Simulation summary

WMoRh2 (Pmm2), neutral W-on-Rh antisite (site 2 of 2), 32-atom cell / r²SCAN / avg. 1NN radial relaxation around the defect (+ outward, − inward): 0.024 Å / max. displacement of host atoms: 0.059 Å
Ba2CaReO6 (I4/m, tetragonal), Ta_Re center, substitution level 1/4 / rMS-RPBEl (remark: doubtful: it includes the strain energy of another functional's geometry) / substitutional energy: -5.47 eV
La6In2Sb, (10-10) thin film, about 8 Å thick, orientation given in the ordered crystal's axes, with aluminum in place of the outermost indium / AM05 / calculated energy gap: 0.00 eV
V3C, (100) film, about 8 Å thick / r²SCAN / net magnetization: 0.23 Bohr magnetons per atom
LaCu2O4 (I41/a, tetragonal), neutral v_La center, 28-atom host supercell, chemical potentials taken from the elemental phases / LDA (remark: doubtful: it includes the strain energy of another functional's geometry) / formation energy E_f: 10.87 eV
HfAuAg (P4/mmm, tetragonal), (110)-oriented surface, thickness t = 7.5 Å / HSE06 / work function: 4.44 eV
Fe3GeTe2 (P63/mmc, hexagonal), 2D slab, 2 monolayers / HSE06+D3(BJ) (remark: doubtful: the cells may be in different spin or electronic states, so their differences needn't come from the stated change) / DOS within ~0.2 eV of EF: 0.280 states/eV per atom / spin polarization near EF: -7.06 % / largest atomic spin magnetic moment: 3.186 Bohr magnetons
Mg2CdZnSe4 (I-42m, tetragonal), (100)-oriented surface, thickness t = 14.8 Å / r²SCAN / calculated direct band gap: 0.899 eV
Pt2STe3 (C2/m, monoclinic), 2D slab, number of layers: 1 / r²SCAN+D3(BJ)-ATM+SOC (remark: doubtful: it includes the strain energy of another functional's geometry) / enthalpy of formation: -0.31 eV/atom
ilmenite-type NaMnCl3, neutral v_Cl center, 30-atom host supercell, chemical potentials taken from the elemental phases / MACE-MPA-0 (machine-learned potential) / formation energy E_f: 2.84 eV
InSnSb (P3m1, trigonal), (11-20)-oriented surface, thickness t = 4.3 Å / SevenNet-l3i5 (machine-learned potential) / γ_surf: 0.25 J/m^2
Sc8SiAs3Te4 (R-3m, rhombohedral), S_Te center (site 1 of 2), substitution level 1/8 / r²SCAN / DOS within ~0.4 eV of EF: 0.389 states/eV per atom